Task: estimate the r2SCAN on HSE06 geometries result for a vacancy of Si in diamond cubic Si (space group Fd-3m) (charge +1, spin 1/2, about D2d symmetry, nucleus: Si with 4 Si at 2.35 to 2.41 Å, 3.95 Å from the atom with the most spin, mean of 4 alike) (remark: the ground state is unsure; may not be the lowest state of this charge; not fully relaxed; not the lowest state that a search found).
Answer: net spin on the atom (in its Voronoi cell) 0.006 electrons

Q: What does HSE06 give for Mg_Si-N_O in α-quartz silicon dioxide (charge +2, spin 1/2, about C1 symmetry, nucleus: Mg with 4 O at 1.82 to 2.14 Å, part of the defect, 2.88 Å from the atom with the most spin)?
A: The net spin on the atom (in its Voronoi cell) is 0.004 electrons, the net s spin on the atom (in its PAW sphere) is 0.001 electrons and the net p spin on the atom (in its PAW sphere) is 0.001 electrons.

Q: What does r2SCAN on HSE06 geometries give for interstitial Mo in monoclinic HfO2 (space group P21/c) (charge +3, spin 1/2, about C1 symmetry, nucleus: Mo with 7 O at 2.03 to 2.29 Å and 1 Hf at 2.50 Å, part of the defect and with the most spin)?
A: The net spin on the atom (in its Voronoi cell) is 0.682 electrons.

Task: estimate the DD-PBE0 on HSE06 geometries result for N_C-V_Si in 4H-silicon carbide (space group No. 186) (4H polytype, charge -1, spin 1, on the hexagonal site of C and the quasi-cubic site of Si, about Cs symmetry, nucleus: Si with 4 C at 1.82 to 1.90 Å, 1.82 Å from the atom with the most spin, mean of 2 alike, the higher in isotropic coupling's size of 2 such).
Answer: net spin on the atom (in its Voronoi cell) 0.007 electrons

Q: What does DD-PBE0 on HSE06 geometries give for C_N-C_Si in beta-silicon nitride (space group No. 176) (charge +2, spin 1/2, on the N site with 3 Si at a mean 1.73 Å, about Cs symmetry, nucleus: Si with 4 N at 1.71 to 1.74 Å, 2.78 Å from the atom with the most spin, mean of 2 alike)?
A: The net spin on the atom (in its Voronoi cell) is 0.021 electrons.